Formula & System & Method & Remark & Reaction enthalpy at 298 K [eV] \\
\hline
reaction Rh(EtCp)(chd)(g) + 26 HCOOH(g) → Rh(s) + 39 CO(g) + 43/2 H2(g) + 13 H2O(g) & chd: 1,3-cyclohexadiene & ωB97M(2) with measured sublimation enthalpies & the same calculation in ωB97M-V missed its lab check & 23.88 \\
1:2:2 reaction of gaseous Mo(CO)6, SiHCl3 and H2 yielding one formula unit of solid MoSi2 plus 6 CO(g) and 6 HCl(g) & - & CCSD(T) with measured sublimation enthalpies and rev-vdW-DF2's formation energy of the solid & - & 5.37 \\